WC predicts that WSi2 (Cmcm) has a DOS within ~0.2 eV of EF of 0.315 states/eV per atom.

DFT-r2SCAN gives InAl3N2As2 (#8) (under 1.5 GPa) (remark: doubtful: the average over energy may be far from the value at the Fermi level itself, and can even change the other way) a DOS within ~0.2 eV of EF of 0.041 states/eV per atom.

optB88-vdW gives RePt3 (P63/mmc) (remark: doubtful) a DOS within ~0.2 eV of EF of 0.944 states/eV per atom.

DFT-r2SCAN predicts that Mn3AsCl2Br (#6) (remark: doubtful: the result may owe much to the strain of another method's geometry) has a DOS within ~0.2 eV of EF of 0.535 states/eV per atom and a spin polarisation near the Fermi level of -84.37 %.

DFT-HSE06 predicts that the V-Mn-Pd compound VMnPd6 (#123) has a DOS within ~0.2 eV of EF of 0.501 states/eV per atom, a spin polarisation near the Fermi level of -44.84 % and a maximum local spin moment of 4.497 μ_B.

DFT-PBEsol predicts that In3AlP4 (Cmmm) has a DOS within ~0.2 eV of EF of 0.484 states/eV per atom.

DFT-HSE06 gives the Mn-Ir-Ga compound Mn3Ir4Ga (#47) (ε_biax = -2.4% in the (001) plane, all other strains zero) a DOS within ~0.2 eV of EF of 0.400 states/eV per atom, a spin polarisation near the Fermi level of 34.24 % and a maximum local spin moment of 3.829 μ_B.

DFT-PBEsol predicts that the Ru-Ni-Co compound RuNiCo4 (#12) has a DOS within ~0.2 eV of EF of 1.569 states/eV per atom, a spin polarisation near the Fermi level of -47.24 % and a maximum local spin moment of 1.826 μ_B.

r2SCAN-L predicts that the Ba-Pt compound Ba4Pt (#221) (biaxial ε∥ = -0.75%, (001) plane) has a DOS within ~0.2 eV of EF of 0.785 states/eV per atom.

DFT-r2SCAN gives L12 AuCu3 (#221) ([001], [110] shear strain component = +2.4%) a DOS within ~0.2 eV of EF of 0.283 states/eV per atom, a mean magnitude of the group velocity on the Fermi surface of 9.083 10⁵ m/s, an energy difference ΔE with respect to the unstrained lattice of 1.150 meV/atom and a σ_shear of 1.508 GPa.

DFT-PBEsol predicts that the platinum copper oxide PtCuO2 (#166) has a DOS within ~0.2 eV of EF of 0.836 states/eV per atom.

DFT-PBEsol gives TaFe6Ga (P4/mmm) (+3% uniaxial strain along [001]) a DOS within ~0.2 eV of EF of 0.669 states/eV per atom, a spin polarisation near the Fermi level of -47.77 %, a maximum local spin moment of 2.129 μ_B, an energy difference ΔE with respect to the unstrained lattice of 4.262 meV/atom and a uniaxial normal stress (compression negative) of 4.436 GPa.